compound & case & functional & remark & result \\
\hline
mixed H/Br-terminated Si(111) obtained by exchanging 5.2 H per nm² for Br on the fully H-capped top Si atoms & one impact of a neutral 25 eV Ar atom, incident along the normal, aimed at a point 0.1 Å from the highest Si atom, on a line that passes 0.11 Å from H 1.5 Å above the top and 0.10 Å from Si at the top, slab at 0 K, at the moment of the greatest force on the projectile & r2SCAN molecular dynamics & one trajectory, not a mean & net force on the projectile 17.2 eV/Å; distance between the projectile and the nearest H atom 1.27 angstrom; projectile position along the inward surface normal, with the highest host atom as zero -2.23 angstrom; E$_{kin}$ of the projectile 15.26 eV \\
Si vacancy with added 3 H near the interface of SiO2 on the polar faces of 4H-SiC & 0.7 Å into the 4H-SiC from interface 1, the Si face, (0001), of 4H-SiC against SiO2 & DFT (r2SCAN) & one site in one model; a metastable level in HSE06; the passivant doesn't stay bonded at the defect; the defect moves or rebonds away from this site; includes a wider rearrangement of the stack; its rebonding leaves an atom further out short of a bond; its depth differs with its charge; the same calculation in HSE06 missed its lab check & +4/+3 CTL referenced to the 4H-SiC VBM 0.81 eV \\
amorphous InZnO_x (In/Zn = 1/2) & In atom (bonded to 6 O at 2.08 to 2.61 Å), defect-free, quenched sample 3 & DFT (r2SCAN) & such values missed their lab check, which had only other elements; a learned potential made the glass; the sign means little, as η is near 1 & ¹¹⁵In quadrupole coupling C_Q (eQV_zz/h) 134 MHz; quadrupolar asymmetry parameter η$_{Q}$ 0.94 \\
non-crystalline In–Ga–Zn oxide with [In]:[Ga]:[Zn] = 2:3:1 & O atom (neighbours Zn at 1.91 Å (which has 4 O), In at 2.09 Å (5 O), In at 2.11 Å (5 O); 2.46 Å from the defect) at an O vacancy (charge 0; the missing O was bonded to 2 In and 1 Ga; nearest metals Ga at 1.5 Å, In at 1.7 Å, In at 2.5 Å, Ga at 2.8 Å and Zn at 3.1 Å), 1 eV broadening, energy scale calibrated to ZnO's measured peak & r2SCAN with a full core hole & such values missed their lab check; a learned potential made the glass & oxygen K-edge XAS onset (0.25 Mb cross-section threshold) 531.57 eV; centre of gravity of the oxygen K-edge X-ray absorption spectrum over 528–548 eV 538.34 eV; energy position of peak 1 of 5 in the O K-edge X-ray absorption near-edge structure 533.3 eV; E$_{peak}$ (O K-edge XAS, 2nd of 5 peaks) 537.1 eV; energy of the 3rd of 5 absorption maxima at the oxygen K edge 539.7 eV; oxygen K-edge absorption peak energy (4th of 5 peaks) 544.6 eV \\
cubic yttria & N$_{\mathrm{O}}$-V$_{\mathrm{Y}}$, charge +1, spin 1/2, on the Y site with 6 O at a mean 2.28 Å, about C1 symmetry, nucleus: Y with 6 O at 2.22 to 2.43 Å, 3.62 Å from the atom with the most spin & r2SCAN on HSE06 geometries & the isotropic part lacks core polarization & A$_{iso}$(⁸⁹Y) 1.59 MHz; Y-89 axial HFCC b (A∥ = a$_{iso}$ + 2b) -0.08 MHz \\
single interstitial Zr atom in a-HfO$_{2}$ & charge +4, mean over cells & r2SCAN+rVV10 on r2SCAN geometries & not checked against measurements; a learned potential made the glass; a saddle is unconfirmed; a lower path may be missing & effective migration barrier over 10 Å, measured from the lowest site 5.91 eV \\
amorphous GaZnO_x (Ga/Zn = 1/1) & Zn atom (with a share of the trapped electrons; neighbours O at 1.92, 2.06 and 2.10 Å; nearest metal Zn at 2.40 Å; 2.42 Å from the defect) at an O vacancy holding one H (charge -1; as H on metal; the missing O was bonded to 2 Ga and 2 Zn; nearest metals Ga at 1.7 Å, Zn at 2.1 Å, Ga at 2.3 Å, Zn at 2.4 Å and Zn at 2.8 Å) & LAK ΔSCF on r2SCAN geometries & not checked against measurements; a learned potential made the glass; it may ionize in a larger cell; metals trap two of the electrons; without the cell's charged background, about 0.2 eV higher per unit of positive charge & Zn 2p XPS binding energy shift vs. the mean over Zn atoms in the defect-free film -0.70 eV \\
one hydrogen atom incorporated in gamma-phase TiAl at the aluminum lattice site 5.5 Å below the (110) surface terminated by aluminum & indices of the four-atom cell, H sits at the side of the vacancy, whose formation is included & r2SCAN+rVV10 on rescaled rev-vdW-DF2 geometries & the same calculation in rev-vdW-DF2 missed its lab check on pure metals; the slab may have a lower magnetic state & H-for-Al substitution energy vs. ½ H$_{2}$(g) and bulk Al 2.22 eV \\
amorphous HfO$_{2}$ film on amorphous InGa$_{3}$Zn$_{2}$O$_{8}$ & O atom (bonded to 1 Zn at 1.98 Å and 2 Hf at 1.98 to 2.08 Å; 2.8 Å from the defect's centre; 1.0 Å into the amorphous HfO2 from the interface) at an O vacancy with added 2 F (charge 0; 1.4 Å into the amorphous InGa3Zn2O8 from the interface) in a stack & HSE06 ΔSCF & atoms' shifts narrowly missed their lab check; one small model of the interface; includes a wider rearrangement of the stack & ΔBE (O 1s, same atom, with defect minus without) -0.49 eV \\
hexagonal lanthana & Ge$_{\mathrm{La}}$, net spin 1 μB at charge 0 and 0 μB at charge -1, in a metastable form at charge -1 & DD-r2SCAN & one charge is never the lowest (negative U); such values missed their lab check & vertical luminescence energy for conduction-band electron capture, initial defect charge 0 0.74 eV; vertical optical transition energy for electron ionization at q = -1 4.36 eV \\
hydroxylated α-Al2O3(0001), with 15.3 bridging OH per nm² & reaction O-H* + O-Al(acac)2* → (O)2Al(acac)* + Hacac (later ligand exchange; following O-H* + Al(acac)3 → O-Al(acac)2* + Hacac; the grafted Al is bonded to one O and two OH of the surface), 1.37 nm² cell & rev-vdW-DF2//r2SCAN+rVV10 & not checked against measurements & reaction energy to the separated products 1.67 eV; reaction energy at the most stable site found, to the separated products 0.95 eV; surface reaction energy before desorption of the gaseous product 0.40 eV; desorption energy E$_{des}$ of the gaseous product 1.28 eV \\
loss of one Br atom from adsorbed SiBrI$_{3}$ to the surface, forming SiI$_{3}$* and Br*, on Si-terminated Mo$_{5}$Si$_{3}$(110) & - & r2SCAN+rVV10//rev-vdW-DF2 & the same calculation in rev-vdW-DF2 missed its lab check & intrinsic activation energy of the surface step, from the adsorbed reactant 0.55 eV; apparent activation energy relative to the gas-phase reactant -1.98 eV \\
Hf$_{0.75}$Zr$_{0.25}$O$_{2}$ with the monoclinic P21/c structure, Ba acceptors on 6.25% of the cation sublattice, O-site vacancies (3.12%) providing charge compensation & stress-free, one quasi-random Hf23Zr7Ba2O62 cell & r2SCAN+rVV10 & not checked against measurements & mean optical dielectric constant 4.63 \\
amorphous HfO2 on monolayer WS2 & interstitial H (charge +1; 0.5 Å into the amorphous HfO2 from the interface; nearest its centre are H at 0.0 Å, O at 1.0 Å and O at 2.3 Å) in a stack & PBEsol on HSE06+D3(BJ) geometries & atoms' shifts narrowly missed their lab check; one small model of the interface & initial-state O 1s binding energy shift due to the defect, for a single atom 3.1 Å from the defect centre 0.35 eV; initial-state Hf 4f binding energy shift due to the defect, for a single atom 3.1 Å from the defect centre -0.06 eV; initial-state S 2p binding energy shift due to the defect, for a single atom 3.3 Å from the defect centre 0.07 eV; initial-state O 1s binding energy shift due to the defect, for a single atom 3.3 Å from the defect centre 0.15 eV; initial-state O 1s binding energy shift due to the defect, for a single atom 3.5 Å from the defect centre 0.28 eV; initial-state O 1s binding energy shift due to the defect, for a single atom 3.7 Å from the defect centre 0.29 eV \\
thermal ALD of Ni$_{2}$Al$_{3}$ on its own Al-terminated (10-11) face with the Ni(iPr2AMD)2 half-cycle followed by the Al(C$_{2}$H$_{5}$)$_{3}$ half-cycle & doses: 10 Pa for 2 s then 100 Pa for 10 s, with 5 s purges, iPr-amd: N,N'-diisopropylacetamidinate & a mean-field microkinetic model on rev-vdW-DF2 (worse than guessing on published processes) & this model missed its lab check; the precursor already loosens a ligand as it lands; the model has no sink for the precursor's carbon, so any that stays limits growth; saturation is unsure, as dense layers rebuild the surface; growth, off the film's composition, with solid C favoured; the co-reactant alone keeps depositing its own metal & net growth per cycle (GPC) of Al at 400 °C 4.5 atoms/nm²; net growth per cycle (GPC) of Ni at 400 °C 0.55 atoms/nm² \\
the reaction HCHO* → CH2* + O* on Ir(111) precovered with 3.1 acac per nm² & 1.61 nm² cell, acac: acetylacetonate & harmonic transition-state theory on r2SCAN+rVV10//rev-vdW-DF2 & the same calculation in rev-vdW-DF2 missed its lab check on clean surfaces' barriers; the layer has a lower arrangement that the search missed; the barrier may be too high, as the path starts above the reactants' lowest state; the search may have missed a lower arrangement of the layer & log10 of the unblocked reaction probability per gas-surface encounter at 300 °C (no blocking by the layer) -8.4 \\